zincblende carborundum, interstitial arsenic (As_i)
functional: HSE06
remark: a lower state may be missing; a further charge may be stable; this method missed its lab check
lowest stable charge: 0.00 e

cuprite (red copper oxide), interstitial silicon (Si_i)
functional: HSE06
remark: a lower state may be missing; a further charge may be stable; this method missed its lab check
lowest stable charge: -1 e

2H-MoS2 [P63/mmc], La on Mo's site
functional: HSE06
remark: a charge may not be stable; not checked against measurements
lowest stable charge: -3 e

monoclinic ZrO2 [P21/c], Ce on Zr's site
functional: HSE06
remark: not checked against measurements
lowest stable charge: -1 e

rutile magnesium difluoride [#136], tungsten at the magnesium position (WMg)
functional: r²SCAN with HSE06 band edges
remark: a charge may not be stable; a further charge may be stable
lowest stable charge: -2 e

bixbyite diindium trioxide [#206], interstitial gold (Au_i)
functional: HSE06
remark: a lower state may be missing; a further charge may be stable; this method missed its lab check
lowest stable charge: 0.00 e

CuAu-ordered GaAlAs2 [P-4m2], interstitial Ta, an ordered alloy
functional: r²SCAN with HSE06 band edges
remark: a lower state may be missing; a charge may not be stable
lowest stable charge: -1 e

hafnium zirconate (HfZrO4) [#2], tantalum at the hafnium position (TaHf), chemically ordered alloy
functional: DD-RSH-CAM
remark: a charge may not be stable; the carriers may be the host's own; this method missed its lab check
lowest stable charge: -2 e

disilicon dinitride oxide (Si2ON2) [#36], platinum at the silicon position (PtSi)
functional: DD-RSH-CAM
lowest stable charge: -4 e

B-ditantalum pentoxide [#15], interstitial ruthenium (Ru_i)
functional: HSE06
remark: a lower state may be missing; a further charge may be stable; this method missed its lab check
lowest stable charge: 0.00 e

monoclinic HfO2 [P21/c], interstitial Mo
functional: r²SCAN with HSE06 band edges
remark: a lower state may be missing; a further charge may be stable
lowest stable charge: 0.00 e

InAl7N8 [#8], interstitial molybdenum (Mo_i), chemically ordered alloy
functional: DD-RSH-CAM
remark: a lower state may be missing; a further charge may be stable; this method missed its lab check
lowest stable charge: 0.00 e

zincblende GeSi, barium at the germanium position (BaGe)
functional: HSE06
remark: a further charge may be stable; a charge may not be stable
lowest stable charge: -2 e

α-germanium(II) telluride, ruthenium at the germanium position (RuGe)
functional: HSE06
remark: a charge may not be stable; this method missed its lab check
lowest stable charge: -4 e

anosovite-type tritantalum pentanitride, boron at the nitrogen position (BN), 4c site, 4-fold coordinated by tantalum, average site–Ta distance 2.14 Å
functional: r²SCAN with HSE06 band edges
remark: a charge may not be stable; a further charge may be stable
lowest stable charge: -2 e

beta-Ga2O3 [C2/m], Re on Ga's site, on the 4i site with 6 O neighbours at a mean 2.00 Å
functional: DD-RSH-CAM
remark: a further charge may be stable
lowest stable charge: 0.00 e

Al7BN8 [Cm], Ge on Al's site, an ordered alloy, on the 4b site with 4 N neighbours at a mean 1.88 Å
functional: DD-RSH-CAM
remark: a charge may not be stable; the carriers may be the host's own; this method missed its lab check
lowest stable charge: -2 e

rutile titanium(IV) oxide, interstitial manganese (Mn_i)
functional: HSE06
remark: a lower state may be missing; a further charge may be stable; this method missed its lab check
lowest stable charge: 0.00 e

ScAl7N8 [#8], chromium at the aluminum position (CrAl), ordered alloy, Wyckoff position 2a, coordinated by 4 N at an average distance of 1.91 Å
functional: r²SCAN with HSE06 band edges
remark: this method missed its lab check
lowest stable charge: -2 e

GeSi3 [#115], manganese at the germanium position (MnGe), chemically ordered alloy
functional: HSE06
remark: this method missed its lab check
lowest stable charge: -1 e

cadmoselite (cadmium(II) selenide), interstitial nitrogen (N_i)
functional: HSE06
remark: a lower state may be missing; a charge may not be stable; this method missed its lab check
lowest stable charge: -1 e

α-quartz silicon(IV) oxide, gadolinium at the silicon position (GdSi)
functional: DD-RSH-CAM
remark: this method missed its lab check
lowest stable charge: -1 e

zinc telluride (ZnTe) [#216], interstitial chromium (Cr_i)
functional: HSE06
remark: a lower state may be missing; the guest may have taken a host atom's site; this method missed its lab check
lowest stable charge: 0.00 e

cubic gallium monoarsenide, interstitial tungsten (W_i)
functional: DD-RSH-CAM
remark: a lower state may be missing; this method missed its lab check
lowest stable charge: 0.00 e